In3Sn (I4/mmm) by DFT-r2SCAN (remark: doubtful: the cell and its end members may not have kept one structure) -> energy of mixing from In and Sn in the I4/mmm structure 4.064 meV/atom